* Hg3ZrTe2Br6 (space group C2/m), no spin: r2SCAN+rVV10 volume 32.3 Å³/atom
* RbCu2Br3 (space group Cmcm): r2SCAN+rVV10 volume 27.1 Å³/atom
* NaInSiO4 (space group Pnma): r2SCAN+rVV10 volume 11.9 Å³/atom
* TcRh4 (space group R-3m): PBEsol phonon-limited resistivity at 300 K 9.0 μΩ cm
* V6ON (space group R-3), non-spin-polarized: r2SCAN formation energy -0.90 eV/atom
* Mo5Re3 (space group P-4m2): PBEsol, harmonic lowest optical phonon at Γ (negative if imaginary) by PBEsol 96 cm⁻¹, highest phonon at Γ without the LO shift by PBEsol 274 cm⁻¹, lowest phonon among the waves that double the cell (negative if imaginary) by PBEsol 73 cm⁻¹, most imaginary phonon (negative, or 0 if there is none) by PBEsol 0 cm⁻¹, top of the phonon spectrum by PBEsol 283 cm⁻¹, mean phonon frequency by PBEsol 160 cm⁻¹
* thoreaulite (SnTa2O6): r2SCAN+rVV10 computed Kane energy of the transition across the least direct gap 0.00 eV
* Pd5HgP (space group P4/mmm): r2SCAN formation energy -0.41 eV/atom
* BaVO3F (space group Pnma): a learned potential, harmonic, on a structure that the potential relaxed and DFT didn't lowest optical phonon at Γ (negative if imaginary) by a learned potential -43 cm⁻¹, highest phonon at Γ without the LO shift by a learned potential 963 cm⁻¹, lowest phonon among the waves that double the cell (negative if imaginary) by a learned potential -31 cm⁻¹, most imaginary phonon (negative, or 0 if there is none) by a learned potential -43 cm⁻¹, top of the phonon spectrum by a learned potential 1018 cm⁻¹
* Cs2SnSb2 (space group Ibam): r2SCAN+rVV10 net magnetic moment 0.00 μB/atom
* LiGaAl (space group I4mm): r2SCAN net magnetic moment 0.00 μB/atom
* LiNi2FeO4 (space group I4/mmm): a learned potential, at 300 K with vibrations, on a structure that the potential relaxed and DFT didn't volume at 300 K with vibrations by a learned potential 8.96 Å³ per atom